Computed values

amorphous Ga2O3, one H2 molecule, at one cell's lowest site, centred 2.35 Å from the nearest atom of the undisturbed glass, closest contact H to Ga 2.37 Å | r2SCAN+rVV10 (remark: not checked against measurements; a learned potential made the glass; bonds of the glass change; for the intact gas, which may also react with the glass) | incorporation energy relative to the isolated gas species (negative if bound) 0.23 eV | zero-point correction to the dissolution energy 0.14 eV
an extra Ru atom in amorphous ZrO2, charge -1, Fermi level at mid-gap, mean over cells' lowest sites | DD-PBE0 on r2SCAN geometries (remark: not checked against measurements; a learned potential made the glass) | solution energy relative to an isolated Ru atom -0.84 eV
hexagonal tantalum disilicide (TaSi2) in P6_222, #180, fluorine trapped by the tantalum vacancy, fluorine absorbed from gaseous F2 at a site bordered by 2 Si, counting the cost of creating the vacancy by moving one Ta to its elemental phase | r2SCAN (remark: not checked against measurements) | E_sol (no ZPE) 1.91 eV | E_sol (with ZPE) 1.93 eV
amorphous SiOCN with 11% H (modelled as Si40O40N18C10H14), one NO molecule, at one cell's lowest site, centred 2.69 Å from the nearest atom of the undisturbed glass, closest contact N to H 2.44 Å | PBE0-D3(BJ) on r2SCAN+rVV10 geometries (remark: not checked against measurements; the glass is a bond-switching model; the search can miss sites where the gas takes an electron or reacts) | incorporation energy relative to the isolated gas species (negative if bound) -0.32 eV
additional Co atom dissolved in a-SiC:H (42% H), total charge +1, E_F halfway between the band edges, sample mean over cells with the metal at each cell's lowest-energy site | DD-PBE0 on r2SCAN geometries (remark: not checked against measurements; the glass is a bond-switching model; this method may prefer other sites) | solution energy relative to an isolated Co atom -1.41 eV
amorphous Al2O3, one H2O molecule, at one cell's lowest site, centred 2.35 Å from the nearest atom of the undisturbed glass, closest contact H to O 1.59 Å | r2SCAN on r2SCAN+rVV10 geometries (remark: not checked against measurements; a learned potential made the glass; bonds of the glass change; for the intact gas, which may also react with the glass) | incorporation energy relative to the isolated gas species (negative if bound) -0.63 eV
an extra Ga atom in organosilicate glass (SiCOH) with two methyl groups to three Si, charge 0, mean over cells' lowest sites | HSE06 on r2SCAN geometries (remark: not checked against measurements; the glass is a bond-switching model) | solution energy relative to an isolated Ga atom -0.07 eV
SiO2 in the amorphous state, one N2 molecule, lowest-energy interstitial site of one cell, centre 3.1 Å from the nearest pristine host atom, shortest contact with the host N···O 3.07 Å | PBE0-D3(BJ) on r2SCAN+rVV10 geometries (remark: not checked against measurements; a learned potential made the glass) | incorporation energy relative to the isolated gas species (negative if bound) -0.27 eV
one Cu interstitial in phosphorus-doped silica glass with one P per eight Si, net charge 0, mean of per-cell minimum-energy sites | DD-PBE0 on r2SCAN geometries (remark: not checked against measurements; the glass is a bond-switching model) | solution energy relative to an isolated Cu atom -0.15 eV
an extra Al atom in fluorosilicate glass (SiOF) with 7% F, charge +3, Fermi level at mid-gap, mean over cells' lowest sites | DD-PBE0 on r2SCAN geometries (remark: not checked against measurements; the glass is a bond-switching model) | solution energy relative to an isolated Al atom -0.91 eV
cubic aluminum (Al) in Fm-3m, #225, O interstitial, energetically preferred site, O with 4 neighboring Al, referenced to O2 gas | r2SCAN (remark: this method missed its lab check on heats of solution) | E_sol (no ZPE) -3.55 eV | E_sol (with ZPE) -3.52 eV
single Cu impurity atom in a borosilicate glass of composition four B to 15 Si, net charge 0, mean of per-cell minimum-energy sites | DD-PBE0 on r2SCAN geometries (remark: not checked against measurements; the glass is a bond-switching model) | solution energy relative to an isolated Cu atom 0.27 eV
Nb2O5 in the amorphous state, one He atom, lowest-energy interstitial site of one cell, centre 2.95 Å from the nearest pristine host atom, shortest contact with the host He···O 2.95 Å | PBE0-D3(BJ) on r2SCAN+rVV10 geometries (remark: not checked against measurements; a learned potential made the glass) | incorporation energy relative to the isolated gas species (negative if bound) -0.04 eV
tetragonal titanium trialuminide (TiAl3) in I4/mmm, #139, Al-site La, lowest-energy inequivalent site | optB86b-vdW on r2SCAN geometries (remark: not checked against measurements) | dissolution energy of La with elemental bulk La and Al as reference states 2.20 eV
OSG (SiCOH) with one methyl group per three Si atoms (modeled as Si30C10O55H30), one Xe atom, lowest-energy interstitial site of one cell, centre 2.55 Å from the nearest pristine host atom, shortest contact with the host Xe···H 3.04 Å | r2SCAN+rVV10 (remark: not checked against measurements; the glass is a bond-switching model) | incorporation energy relative to the isolated gas species (negative if bound) -0.23 eV | zero-point correction to the dissolution energy 0.01 eV
indium interstitial in amorphous Al3O3N, total charge +3, E_F halfway between the band edges, sample mean over cells with the metal at each cell's lowest-energy site | r2SCAN (remark: not checked against measurements; a learned potential made the glass) | insertion energy relative to bulk In 2.27 eV | solution energy relative to an isolated In atom -0.12 eV